Crystal & System & Method & Remark & Result \\
\hline
amorphous In-Zn-O with In:Zn = 2:1 & In atom (bonded to 6 O at 2.08 to 2.43 Å), quenched sample no. 4, free of defects & r2SCAN with semicore states & such values missed their lab check, which had only other elements; a learned potential made the glass & quadrupole coupling C_Q of ¹¹⁵In -290 MHz \\
amorphous In-Ga-Zn-O (In:Ga:Zn = 2:3:1) & In atom (bonded to 6 O at 2.09 to 2.36 Å), quenched sample no. 3, free of defects & LAK on r2SCAN geometries & such values missed their lab check, which had only other elements; a learned potential made the glass & quadrupole coupling C_Q of ¹¹⁵In -88 MHz \\
amorphous In-Zn oxide (In:Zn = 5:1) & In atom (bonded to 5 O; 3.70 Å from the defect) at an O vacancy (charge +2; the missing O was bonded to 3 In; nearest metals In at 1.9 Å, In at 2.0 Å, In at 2.2 Å, In at 3.7 Å and In at 3.9 Å) & DFT-r2SCAN & such values missed their lab check, which had only other elements; a learned potential made the glass & quadrupole coupling C_Q of ¹¹⁵In -162 MHz; field-gradient asymmetry η 0.22 \\
amorphous In-Ga-O with In:Ga = 1:2 & In atom (bonded to 5 O; 3.45 Å from the defect) at interstitial H (charge -1; as H on metal; nearest metals In at 1.8 Å, Ga at 2.3 Å, Ga at 2.5 Å, In at 3.0 Å and In at 3.1 Å) & LAK on r2SCAN geometries & such values missed their lab check, which had only other elements; a learned potential made the glass; usually not the lowest form at this charge & quadrupole coupling C_Q of ¹¹⁵In 326 MHz \\
amorphous In-Ga-Zn-O (In:Ga:Zn = 5:1:3) & In atom (bonded to 5 O; 2.83 Å from the defect) at an O vacancy (charge +2; the missing O was bonded to 1 In and 3 Zn; nearest metals Zn at 2.2 Å, In at 2.2 Å, Zn at 2.3 Å, Zn at 2.3 Å and In at 2.8 Å) & DFT-r2SCAN & such values missed their lab check, which had only other elements; a learned potential made the glass & quadrupole coupling C_Q of ¹¹⁵In 308 MHz; field-gradient asymmetry η 0.39 \\
amorphous In-Ga-Zn-O (In:Ga:Zn = 2:1:1) & In atom (bonded to 7 O; 3.93 Å from the defect) at an O vacancy (charge 0; the missing O was bonded to 3 In and 1 Zn; nearest metals In at 1.8 Å, Zn at 2.1 Å, In at 2.3 Å, In at 2.3 Å and Ga at 3.3 Å) & HSE06 on r2SCAN geometries & such values missed their lab check, which had only other elements; a learned potential made the glass; the sign means little, as η is near 1 & quadrupole coupling C_Q of ¹¹⁵In 256 MHz \\
amorphous In-Ga-Zn-O (In:Ga:Zn = 3:2:1) & In atom (bonded to 5 O; 3.17 Å from the defect) at interstitial H (charge -1; as a hydroxyl; nearest metals Ga at 2.4 Å, In at 2.8 Å, In at 3.0 Å, In at 3.2 Å and Ga at 3.2 Å) & HSE06 on r2SCAN geometries & such values missed their lab check, which had only other elements; a learned potential made the glass; it may ionize in a larger cell; metals trap two of the electrons, and in HSE06 such forms are almost never as stable as charge +1; includes a lasting rearrangement of the glass & quadrupole coupling C_Q of ¹¹⁵In 214 MHz \\
amorphous In2O3 & In atom (bonded to 6 O at 2.07 to 2.37 Å), defect-free, quenched sample 6 & LAK on r2SCAN geometries & such values missed their lab check, which had only other elements; a learned potential made the glass & quadrupole coupling C_Q of ¹¹⁵In -122 MHz \\
amorphous In-Ga oxide (In:Ga = 2:1) & In atom (bonded to 6 O and 1 H; to 7 O without the defect; 2.29 Å from the defect) at an O vacancy holding two H (charge 0; as two H on metals; the missing O was bonded to 1 In and 2 Ga; nearest metals Ga at 2.0 Å, Ga at 2.1 Å, In at 2.4 Å, In at 2.9 Å and Ga at 3.6 Å) & LAK on r2SCAN geometries & such values missed their lab check, which had only other elements; a learned potential made the glass & quadrupole coupling C_Q of ¹¹⁵In -190 MHz \\
amorphous In-Ga-Zn-O (In:Ga:Zn = 4:1:1) & In atom (bonded to 5 O; 2.58 Å from the defect) at interstitial H (charge -1; as a hydroxyl; nearest metals Ga at 2.5 Å, Ga at 2.5 Å, In at 2.6 Å, In at 2.7 Å and In at 2.8 Å) & HSE06 on r2SCAN geometries & such values missed their lab check, which had only other elements; a learned potential made the glass; the structure isn't a minimum in HSE06; metals trap two of the electrons, and in HSE06 such forms are almost never as stable as charge +1 & quadrupole coupling C_Q of ¹¹⁵In 231 MHz \\
amorphous In-Ga-Zn-O (In:Ga:Zn = 2:1:2) & In atom (bonded to 5 O; 3.96 Å from the defect) at an O vacancy (charge 0; the missing O was bonded to 1 Ga and 3 Zn; nearest metals Zn at 1.2 Å, Ga at 1.9 Å, Zn at 2.3 Å, Zn at 2.6 Å and Zn at 3.6 Å) & HSE06 on r2SCAN geometries & such values missed their lab check, which had only other elements; a learned potential made the glass & quadrupole coupling C_Q of ¹¹⁵In -309 MHz \\
amorphous In-Ga-Zn oxide (In:Ga:Zn = 2:1:3) & In atom (bonded to 5 O; 3.79 Å from the defect) at interstitial H (charge -1; as H on metal; nearest metals Zn at 1.7 Å, In at 1.9 Å, Zn at 2.9 Å, Zn at 3.4 Å and Ga at 3.5 Å) & HSE06 on r2SCAN geometries & such values missed their lab check, which had only other elements; a learned potential made the glass; usually not the lowest form at this charge; includes a lasting rearrangement of the glass & quadrupole coupling C_Q of ¹¹⁵In -327 MHz \\
amorphous In-Ga-Zn-O (In:Ga:Zn = 3:1:1) & In atom (bonded to 6 O; 2.63 Å from the defect) at interstitial H (charge +1; as a hydroxyl; nearest metals In at 2.5 Å, Ga at 2.6 Å, Zn at 2.6 Å, In at 2.6 Å and In at 2.7 Å) & HSE06 on r2SCAN geometries & such values missed their lab check, which had only other elements; a learned potential made the glass & quadrupole coupling C_Q of ¹¹⁵In -264 MHz \\
amorphous In-Ga-Zn-O (In:Ga:Zn = 1:4:1) & In atom (bonded to 4 O; 3.52 Å from the defect) at an O vacancy with one H 2.5 Å away (charge +1; as H on metal; the missing O was bonded to 3 Ga; the metals nearest to the vacant site are Ga at 1.8 Å, Ga at 2.2 Å, Ga at 2.3 Å, Zn at 2.8 Å and Ga at 3.1 Å) & LAK on r2SCAN geometries & such values missed their lab check, which had only other elements; a learned potential made the glass & quadrupole coupling C_Q of ¹¹⁵In -209 MHz \\
amorphous In-Ga-Zn-O (In:Ga:Zn = 5:1:6) & In atom (bonded to 6 O at 2.09 to 2.40 Å), quenched sample no. 6, free of defects & LAK on r2SCAN geometries & such values missed their lab check, which had only other elements; a learned potential made the glass & quadrupole coupling C_Q of ¹¹⁵In -156 MHz \\
amorphous In-Ga-Zn oxide (In:Ga:Zn = 3:1:2) & In atom (bonded to 6 O; to 5 O without the defect; 3.99 Å from the defect) at an O vacancy holding two H (charge 0; as two H on metals; the missing O was bonded to 4 In; nearest metals In at 2.1 Å, In at 2.2 Å, In at 2.5 Å, In at 2.5 Å and Ga at 3.6 Å) & LAK on r2SCAN geometries & such values missed their lab check, which had only other elements; a learned potential made the glass & quadrupole coupling C_Q of ¹¹⁵In -372 MHz \\
amorphous In-Ga-O with In:Ga = 1:1 & In atom (bonded to 6 O; 3.68 Å from the defect) at an O vacancy with one H 4.3 Å away (charge -1; as H on metal; the missing O was bonded to 1 In and 2 Ga; the metals nearest to the vacant site are Ga at 1.6 Å, Ga at 1.7 Å, In at 1.8 Å, Ga at 2.7 Å and Ga at 4.2 Å) & DFT-r2SCAN & such values missed their lab check, which had only other elements; a learned potential made the glass; metals trap two of the electrons, and in HSE06 such forms are almost never as stable as charge +1 & quadrupole coupling C_Q of ¹¹⁵In 188 MHz; field-gradient asymmetry η 0.25 \\
amorphous In-Zn-O with In:Zn = 1:5 & In atom (bonded to 5 O; 2.76 Å from the defect) at an O vacancy holding two H (charge +2; as one H on metal and a hydroxyl; the missing O was bonded to 4 Zn; nearest metals Zn at 1.9 Å, Zn at 2.0 Å, Zn at 2.2 Å, Zn at 2.4 Å and Zn at 2.7 Å) & HSE06 on r2SCAN geometries & such values missed their lab check, which had only other elements; a learned potential made the glass & quadrupole coupling C_Q of ¹¹⁵In 201 MHz \\
amorphous In-Ga-O with In:Ga = 1:5 & In atom (bonded to 6 O; to 5 O without the defect; 3.19 Å from the defect) at interstitial H (charge -1; as a hydroxyl; nearest metals Ga at 2.4 Å, Ga at 2.7 Å, In at 2.7 Å, Ga at 2.8 Å and In at 3.2 Å) & DFT-r2SCAN & such values missed their lab check, which had only other elements; a learned potential made the glass; it may ionize in a larger cell; metals trap two of the electrons, and in HSE06 such forms are almost never as stable as charge +1 & quadrupole coupling C_Q of ¹¹⁵In 256 MHz; field-gradient asymmetry η 0.88 \\
amorphous In-Ga-O with In:Ga = 3:1 & In atom (bonded to 6 O; to 5 O without the defect; 3.18 Å from the defect) at interstitial H (charge -1; as H on metal; nearest metals In at 1.9 Å, In at 1.9 Å, In at 2.4 Å, In at 3.1 Å and In at 3.2 Å) & HSE06 on r2SCAN geometries & such values missed their lab check, which had only other elements; a learned potential made the glass; usually not the lowest form at this charge & quadrupole coupling C_Q of ¹¹⁵In -277 MHz \\
amorphous In-Ga-Zn-O (In:Ga:Zn = 10:1:1) & In atom (bonded to 5 O; 3.86 Å from the defect) at an O vacancy (charge 0; the missing O was bonded to 4 In; nearest metals In at 1.4 Å, In at 2.1 Å, In at 2.2 Å, In at 2.5 Å and In at 3.8 Å) & DFT-r2SCAN & such values missed their lab check, which had only other elements; a learned potential made the glass; it may ionize in a larger cell; the sign means little, as η is near 1 & quadrupole coupling C_Q of ¹¹⁵In 251 MHz; field-gradient asymmetry η 0.94 \\
amorphous In-Zn oxide (In:Zn = 1:1) & In atom (bonded to 6 O; to 5 O without the defect; 2.89 Å from the defect) at interstitial H (charge +1; as a hydroxyl; nearest metals In at 2.6 Å, In at 2.7 Å, In at 2.7 Å, In at 2.8 Å and In at 2.9 Å) & LAK on r2SCAN geometries & such values missed their lab check, which had only other elements; a learned potential made the glass; the sign means little, as η is near 1 & quadrupole coupling C_Q of ¹¹⁵In -171 MHz \\